Computed values

* Ag$_4$Au$_3$Sn [Immm]: r²SCAN EFG V$_{zz}$ (Sn) -6.23 ×10²¹ V/m², asymmetry parameter of the electric field gradient at Sn 0.74
* NaCoH2BP2O9 [P21/c]: r²SCAN+U EFG V$_{zz}$ (Na) 0.87 ×10²¹ V/m², asymmetry parameter of the electric field gradient at Na 0.49, Na quadrupolar coupling magnitude 2.18 MHz, Na NQR frequency ν$_{NQR}$ (highest line) 1.13 MHz, EFG V$_{zz}$ (Co) 8.90 ×10²¹ V/m², asymmetry parameter of the electric field gradient at Co 0.69
* Ni$_2$RhSe$_2$ [P$\bar{1}$]: r²SCAN EFG V$_{zz}$ (Rh) -1.30 ×10²¹ V/m², asymmetry parameter of the electric field gradient at Rh 0.78
* K$_2$CdFeCl$_6$ [P$\bar{1}$]: r²SCAN+U+rVV10 EFG V$_{zz}$ (Fe) 18.3 ×10²¹ V/m², asymmetry parameter of the electric field gradient at Fe 0.11
* Cs$_2$RbTl$_3$I$_6$ [C2/m]: r²SCAN+rVV10 EFG V$_{zz}$ (Cs) -2.34 ×10²¹ V/m², asymmetry parameter of the electric field gradient at Cs 0.27, Cs quadrupolar coupling magnitude 0.194 MHz, Cs NQR frequency ν$_{NQR}$ (highest line) 0.041 MHz, EFG V$_{zz}$ (Rb) -1.36 ×10²¹ V/m², asymmetry parameter of the electric field gradient at Rb 0.23
* SrPdCuAs$_2$ [P4/nmm]: r²SCAN EFG V$_{zz}$ (Sr) -0.56 ×10²¹ V/m², asymmetry parameter of the electric field gradient at Sr 0.00, Sr quadrupolar coupling magnitude 4.15 MHz, Sr NQR frequency ν$_{NQR}$ (highest line) 0.692 MHz, EFG V$_{zz}$ (Cu) -0.49 ×10²¹ V/m², asymmetry parameter of the electric field gradient at Cu 0.00
* C$_{12}$H$_{24}$Cl$_2$N$_4$NiO$_{18}$Sr$_2$ [P$\bar{1}$]: r²SCAN+U+rVV10 EFG V$_{zz}$ (Sr) -1.38 ×10²¹ V/m², asymmetry parameter of the electric field gradient at Sr 0.84, Sr quadrupolar coupling magnitude 10.2 MHz, Sr NQR frequency ν$_{NQR}$ (highest line) 1.60 MHz, EFG V$_{zz}$ (Ni) -3.98 ×10²¹ V/m², asymmetry parameter of the electric field gradient at Ni 0.55
* Sc$_2$RhGa [P4/mmm]: r²SCAN EFG V$_{zz}$ (Ga) -0.05 ×10²¹ V/m², asymmetry parameter of the electric field gradient at Ga 0.00, Ga quadrupolar coupling magnitude 0.212 MHz, Ga NQR frequency ν$_{NQR}$ (highest line) 0.106 MHz
* Ba$_3$Rh$_2$Bi$_4$ [C2/m]: r²SCAN+rVV10 EFG V$_{zz}$ (Rh) 3.17 ×10²¹ V/m², asymmetry parameter of the electric field gradient at Rh 0.22
* ordered TiSb$_{0.5}$As$_{0.25}$P$_{0.25}$ [P$\bar{3}$m1]: r²SCAN EFG V$_{zz}$ (Sb) -7.88 ×10²¹ V/m², asymmetry parameter of the electric field gradient at Sb 0.00, Sb quadrupolar coupling magnitude 104 MHz, Sb NQR frequency ν$_{NQR}$ (highest line) 31.1 MHz, EFG V$_{zz}$ (As) 2.01 ×10²¹ V/m², asymmetry parameter of the electric field gradient at As 0.00
* C12H10CdCl2N6S2 [P2/c]: r²SCAN+rVV10 EFG V$_{zz}$ (Cd) -15.8 ×10²¹ V/m², asymmetry parameter of the electric field gradient at Cd 0.01, EFG V$_{zz}$ (S) 20.1 ×10²¹ V/m², asymmetry parameter of the electric field gradient at S 0.16, S quadrupolar coupling magnitude 33.7 MHz, S NQR frequency ν$_{NQR}$ (highest line) 16.9 MHz
* Zn2(SeO4)(TeO3) [P21]: r²SCAN EFG V$_{zz}$ (Te) -49.3 ×10²¹ V/m², asymmetry parameter of the electric field gradient at Te 0.14, EFG V$_{zz}$ (Se) -1.57 ×10²¹ V/m², asymmetry parameter of the electric field gradient at Se 0.58
* CdCoPu2O8 [Cmmm]: r²SCAN+U EFG V$_{zz}$ (Cd) -14.8 ×10²¹ V/m², asymmetry parameter of the electric field gradient at Cd 0.46, EFG V$_{zz}$ (Co) -7.99 ×10²¹ V/m², asymmetry parameter of the electric field gradient at Co 0.64, Co quadrupolar coupling magnitude 81.2 MHz, Co NQR frequency ν$_{NQR}$ (highest line) 16.6 MHz
* WAl [P4/nmm]: r²SCAN EFG V$_{zz}$ (W) 0.61 ×10²¹ V/m², asymmetry parameter of the electric field gradient at W 0.00, EFG V$_{zz}$ (Al) -1.89 ×10²¹ V/m², asymmetry parameter of the electric field gradient at Al 0.00, Al quadrupolar coupling magnitude 6.69 MHz, Al NQR frequency ν$_{NQR}$ (highest line) 2.01 MHz
* Cs$_3$Cd$_2$Br$_3$Cl$_4$ [Immm]: r²SCAN+rVV10 EFG V$_{zz}$ (Cd) -2.09 ×10²¹ V/m², asymmetry parameter of the electric field gradient at Cd 0.48
* Rh$_2$CuSn$_4$ [R$\bar{3}$m]: r²SCAN EFG V$_{zz}$ (Rh) -4.51 ×10²¹ V/m², asymmetry parameter of the electric field gradient at Rh 0.00, EFG V$_{zz}$ (Cu) -7.03 ×10²¹ V/m², asymmetry parameter of the electric field gradient at Cu 0.00, Cu quadrupolar coupling magnitude 37.4 MHz, Cu NQR frequency ν$_{NQR}$ (highest line) 18.7 MHz